Calculated properties

1. Mg₂Hf₅Zr₃Zn₂ (space group Imm2): HSEsol calculated energy gap 0.00 eV
2. SrZn₂O₃ (space group Immm): DFT (PBEsol) harmonic average of the effective mass of holes over crystal directions 1.003 mₑ, shear modulus (VRH average) 57.36 GPa, modulus of elasticity (Hill average) 150.1 GPa, VRH Poisson's ratio 0.308, longitudinal wave speed c_L in a polycrystal 5.848 km/s
3. Na2GeBr2Cl2 (space group Cmmm): DFT (PBEsol) (remark: without LO-TO splitting) highest phonon wavenumber at q = 0 (without LO–TO splitting) 211 1/cm
4. MgZn₂STeSe (space group C2): DFT (PBEsol) (remark: without LO-TO splitting) highest phonon wavenumber at q = 0 (without LO–TO splitting) 333 1/cm
5. AlB2-type ScB2 (space group P6/mmm), -1.5% uniaxial strain along [0001]: DFT (PBEsol) (remark: without LO-TO splitting) highest phonon wavenumber at q = 0 (without LO–TO splitting) 772 1/cm
6. HfTaPt10 (space group C2/m): r2SCAN meta-GGA shortest bond length from Pt to its first coordination sphere 2.709 Å, largest Pt–ligand distance in the first coordination shell 2.925 Å
7. KLaSe₂ (space group P6₃/mmc): r2SCAN+D3(BJ)-ATM enthalpy of formation -2.11 eV per atom
8. Ge₂Sn₄SiC (space group Amm2): HISS volume per atom 24.4 Å3/atom